Computed values

With PBEsol, we obtain for neutral antisite titanium on the zirconium sublattice (TiZr) in ZrTiCSe in R3m (28-site supercell) an avg. 1NN radial relaxation around the defect (+ outward, − inward) of -0.050 Å and a largest displacement of a host atom of 0.075 Å.

With PBEsol, we obtain for a neutral boron-site vacancy (VB) in Cr23C6-type Co23B6 (29-site supercell) an avg. 1NN radial relaxation around the defect (+ outward, − inward) of -0.049 Å and a largest displacement of a host atom of 0.060 Å.

With PBE, we obtain for a neutral antimony-site vacancy (VSb) (next to 3 Ga and 1 In) in indium gallium antimonide InGa2Sb3 in P3m1 (24-site supercell) an avg. 1NN radial relaxation around the defect (+ outward, − inward) of -0.248 Å and a largest displacement of a host atom of 1.192 Å.

With PBE, we obtain for neutral antisite antimony on the arsenic sublattice (SbAs) (site 2 of 3) in In2Ga2As3Sb in P1 (32-site supercell) an avg. 1NN radial relaxation around the defect (+ outward, − inward) of 0.134 Å and a largest displacement of a host atom of 0.138 Å.